compound; space group; theory; result
K2Cu2ZrTe4; C222; r2SCAN+rVV10; "occupation n_3p per K atom 6.0; K 3p-band center vs. VBM (occupied states) -14.58 eV; occupation n_3d per Cu atom 9.8; Cu 3d-band center vs. VBM (occupied states) -2.28 eV; occupation n_4d per Zr atom 3.1; Zr 4d-band center vs. VBM (occupied states) -2.39 eV"
La₃AsS₅Br₂; Cc, monoclinic; r2SCAN+rVV10; "occupation n_3p per S atom 4.6; S 3p-band center vs. VBM (occupied states) -1.87 eV; occupation n_4p per Br atom 5.4; Br 4p-band center vs. VBM (occupied states) -2.26 eV"
Ca₂Pt₄Ga₃Si; P4̄m2, tetragonal; r2SCAN; "occupation n_3p per Si atom 2.9; occupied Si 3p band center relative to the Fermi level -3.92 eV"
ScNiSb₂; P4/nmm, tetragonal; r2SCAN; "occupation n_3d per Sc atom 1.9; occupied Sc 3d band center relative to the Fermi level -2.22 eV; occupation n_3d per Ni atom 9.0; occupied Ni 3d band center relative to the Fermi level -1.93 eV; occupation n_5s per Sb atom 1.7; occupied Sb 5s band center relative to the Fermi level -9.82 eV"